First-principles data

According to r²SCAN+rVV10, CsPa2Cl8 (P-1) has a formation energy per atom of -2.29 eV/atom.
At the r²SCAN level, SrAg2Sn2 (I4/mmm) shows a formation energy per atom of -0.38 eV/atom.
According to r²SCAN, Ca2Au3Ga6 (P-62m) has a formation energy per atom of -0.54 eV/atom.
According to r²SCAN+rVV10, C16H22Ce2O14P4 (P-1) has a formation energy per atom of -1.03 eV/atom.